Simulation summary

Formula, Symmetry, Method, Remark, Result
Mg6Pd8SbAs, P2/m, r2SCAN meta-GGA, -, ρ 7.753 g/cc; average distance from each atom to its closest neighbor 2.712 Å; a 7.768 Å; b lattice parameter 4.489 Å; lattice parameter c 7.787 Å; angle between the a and c axes of the conventional cell 109.7 °
MnNb2Ge, "Ama2, No. 40", DFT (PBEsol), doubtful, ρ 8.812 g/cc